Calculated properties

Within r2SCAN+rVV10, the band of the Si-O stretch of OH bonded to Hf and Si (mixed with the torsion of OH bonded to Si; 2 modes per cell) at the reacting site after the step O-HfCl3* + H2O → O-HfCl2(OH)* + HCl (earlier: HfCl4 binds at O-H and loses Cl as HCl) on α-cristobalite SiO2(101) with a single-silanol density of 4.9 nm⁻² (lateral cell size 1.6 nm²) (remark: the product may have lower forms) is found to have a ⟨d⟩ of the stretching bonds of 1.676 Å, a longitudinal interatomic force constant (Cartesian IFC) of the bond of 18.8 eV/Å² and a contribution of the assigned motion to the band of 49 %.
The band of the Mo-O stretch of O bonded to Hf and Mo (one mode per cell) at the reacting site after the step MoCl5 → MoCl4* + Cl* on adsorbate-free monoclinic HfO2(-111) (lateral cell size 1.3 nm²) was studied in r2SCAN+rVV10 (remark: the product may have lower forms), where its ⟨d⟩ of the stretching bonds equals 1.746 Å and its longitudinal interatomic force constant (Cartesian IFC) of the bond equals 32.5 eV/Å².
Within r2SCAN+rVV10, the band of the Si-N stretch of NH2 bonded to Si (4 modes per cell) on Si(100)-2×1 saturated with one NH2 and one H per dimer (NH2 groups aligned on one side of the row) (lateral cell size 1.2 nm²) is found to have a ⟨d⟩ of the stretching bonds of 1.744 Å and a longitudinal interatomic force constant (Cartesian IFC) of the bond of 19.9 eV/Å².
The band of the Ga-O stretch of OH bonded to Ga (one mode per cell) at the reacting site before the step O-H* + O-SiH2(NHtBu)* → (O)2SiH2* + tBuNH2 (earlier: SiH2(NHtBu)2 binds at O-H and loses NHtBu as tBuNH2) on amorphous InGaZnO4 with 6.9 OH per nm² (1.2 nm² cell) was studied in r2SCAN+rVV10 (remark: one small patch, and a learned potential made the glass), where its ⟨d⟩ of the stretching bonds equals 1.822 Å, its longitudinal interatomic force constant (Cartesian IFC) of the bond equals 16.5 eV/Å² and its contribution of the assigned motion to the band equals 76 %.